Computed values

crystal & symmetry & system & theory & result & experiment \\
\hline
scandium hafnium nitride ScHf$_{2}$N$_{3}$ & P$\bar{3}$m1, #164 & neutral missing N atom, at the N-rich extreme & DFT (r2SCAN) & formation energy 3.7 eV & - \\
Sc2Pt5Ga & Pbam & (041) surface & the study of adsorption in HSE06 (starting from r2SCAN's structures) & adsorption energy of CO by HSE06 -1.45 eV & - \\
CaCr2O4 & Pnma & (100) surface & DFT (r2SCAN) & adsorption energy of H by r2SCAN -0.206 eV; adsorption energy of CO by r2SCAN -0.84 eV; adsorption energy of H less that of CO by r2SCAN 0.63 eV & - \\
barium titanium nitride Ba$_{5}$Ti$_{2}$N$_{6}$ & P$\bar{1}$, #2 & - & DFT (r2SCAN) & formation energy -1.2 eV/atom & - \\
CuZn2AlTe4 & I-42m & V on Al's site & r2SCAN, against HSE06's band edges & defect's acceptor level, above the valence-band top 1.38 eV; defect's deepest level, from the nearer band edge 0.81 eV & - \\
tetragonal CaTiO3 & I4/mcm & - & hybrid DFT (HSE06) & calculated least direct gap 3.87 eV & CaTiO3 (orthorhombic perovskite, Pnma): smallest direct gap = 3.5 eV (Gamma-Gamma, approximate) \\
Zr4O & R-3 & (0001) surface & r2SCAN+rVV10 & surface energy 2.0 J/m2 & - \\
Ti3PtC & Imma & (031) surface & DFT (r2SCAN) & surface energy 2.6 J/m2 & - \\